Q: What does PBE give for Ta₃CaSr₂O₉ (Cmmm) (remark: doubtful: it includes the strain energy of another functional's geometry)?
A: The E_f is -2.78 eV per atom.

Q: What does PET-MAD-S 1.6 (machine-learned potential) give for TiZrN₂ (P6̄m2)?
A: The E_f is -1.88 eV per atom.

Task: estimate the PBEsol result for In2GaSb3 (P3m1).
Answer: E_f -0.07 eV per atom

Q: What does PET-MAD-S 1.6+D3(BJ) (machine-learned potential) give for Mg₃PSb (P3m1)?
A: The E_f is -0.61 eV per atom.

Q: What does MACE-MPA-0 (machine-learned potential) give for Sn₂S₃Se (Imm2)?
A: The E_f is -0.38 eV per atom.

Q: What does PBEsol give for Ag₃InO₂ (Cmce)?
A: The E_f is -0.19 eV per atom.

Task: estimate the rSCAN result for AlBi₂Pd₃Br₂ (I4̄m2) (remark: doubtful: it includes the strain energy of another functional's geometry).
Answer: E_f -0.45 eV per atom

Task: estimate the PBEsol result for Ti₄SiPd (P6̄m2) (remark: doubtful: it includes the strain energy of another functional's geometry).
Answer: E_f -0.51 eV per atom

Task: estimate the rev-vdW-DF2 result for SnZrSe4 (P-3m1).
Answer: E_f -0.85 eV per atom

Task: estimate the r2SCAN result for Sn₂CuZr (P4/nmm) (remark: doubtful: it includes the strain energy of another functional's geometry).
Answer: E_f -0.34 eV per atom

Q: What does PET-OMAD-S (machine-learned potential) give for Cu₃Mg₃P₄ (P4̄3m)?
A: The E_f is -0.19 eV per atom.

Task: estimate the PBE result for SnZrSrBaO₆ (Pmmm) (remark: doubtful: it includes the strain energy of another functional's geometry).
Answer: E_f -2.67 eV per atom

Q: What does LDA give for Ga3PAs2 (Imm2)?
A: The E_f is -0.36 eV per atom.

Q: What does PBE give for Ta₂LiRbO₆ (R3m) (remark: doubtful: it includes the strain energy of another functional's geometry)?
A: The E_f is -2.55 eV per atom.

Task: estimate the PET-OMat-S (machine-learned potential) result for VTiZrSi₃ (Amm2).
Answer: E_f -0.54 eV per atom

Task: estimate the optB86b-vdW result for AlGa₃O₆ (R3) (remark: doubtful: it includes the strain energy of another functional's geometry).
Answer: E_f -2.35 eV per atom